Within DFT (r2SCAN), an O atom (bonded to 3 Ga; 2.58 Å from the defect) at interstitial H (charge +1; as a hydroxyl; nearest metals Ga at 2.3 Å, Ga at 2.4 Å, Ga at 2.7 Å, Ga at 2.9 Å and Ga at 3.1 Å) in amorphous Ga-Zn oxide (Ga:Zn = 5:1) (remark: such values missed their lab check; a learned potential made the glass; the sign means little, as η is near 1) is found to have a NQCC C_Q for ¹⁷O of 4.48 MHz and an electric field gradient asymmetry parameter of 0.99. An O atom (bonded to 2 In and 2 Zn; 2.77 Å from the defect) at interstitial H (charge -1; as a hydroxyl; nearest metals Zn at 2.3 Å, Zn at 2.5 Å, Zn at 2.7 Å, In at 2.7 Å and In at 2.7 Å) in amorphous In-Zn-O with In:Zn = 1:3 was studied in DFT (r2SCAN) (remark: such values missed their lab check; a learned potential made the glass; it may ionize in a larger cell; metals trap two of the electrons, and in HSE06 such forms are almost never as stable as charge +1; the sign means little, as η is near 1), where its NQCC C_Q for ¹⁷O equals 2.88 MHz and its electric field gradient asymmetry parameter equals 0.93.